Computed values

crystal	space group	case	method	θD^el [K]
TaW5	C2/m	-	r2SCAN	362.9
tetragonal CoIr₂Zr	P4/mmm, No. 123	-	HISS+SOC	400.5
Ca2InSbO6	R3	-	PBEsol	488.7
Ga4Al4P5As3	Pmm2	-	SevenNet-0 (machine-learned potential)	355.2
Li3BrI2	Imm2	-	LDA	127.0
orthorhombic Rh₅Mo	Cmmm, No. 65	-	PBEsol	510.9
monoclinic Li₇Au₃	C2/m, No. 12	at the lattice parameters of Au₃Ag₇	r2SCAN	171.8
orthorhombic SnGe₁₁	C222, No. 21	-	PET-OMat-S (machine-learned potential)	305.7